Simulation summary

When an O atom (bonded to 1 In, 1 Ga and 2 Zn at 1.87 to 2.09 Å) in low-density amorphous InGaZnO4 (5.24 g/cm³) (pristine, quenched model 6) is calculated with LAK on r2SCAN geometries (remark: such values missed their lab check; a learned potential made the glass), the NQCC C_Q for ¹⁷O is 2.99 MHz.